Computed values

Crystal	System	Functional	Remark	Adsorption energy before reaction (negative if bound) [eV]	Reaction energy (from the separated reactants to the product) [eV]
otherwise hydrogen-covered (0001) face of 4H-SiC with bilayer steps	reaction SiHCl3(g) → SiHCl2* + Cl* (dissociative adsorption; SiHCl2 goes to the C atom and Cl to the Si atom) at an atom of a step's edge and a top atom bonded to it (bare C and bare Si), cell cross-section 2.62 nm² parallel to the surface	HSE06-D3(BJ)//r²SCAN+rVV10	not checked against measurements	-0.81	-2.96